Computed values

With r2SCAN ΔSCF on r2SCAN+rVV10 geometries, we obtain for a C atom (in a molecule with no bond to the surface; bonded to 3 H and Si; one of 3 alike) of intact adsorbed SiMe3(OEt) on amorphous SiO2 with 4.1 OH per nm² (coverage 0.69 per nm²) (remark: not checked against measurements; one small patch, and a learned potential made the glass; the surface is metastable, as it has a lower form) a core-level C 1s binding-energy shift (relative to C bonded to 3 H and Si in gaseous SiMe3(OEt)) of -0.33 eV, an initial-state part of the C 1s shift (relative to C bonded to 3 H and Si in gaseous SiMe3(OEt)) of 0.29 eV and a final-state (screening) part of the C 1s shift (relative to C bonded to 3 H and Si in gaseous SiMe3(OEt)) of -0.62 eV.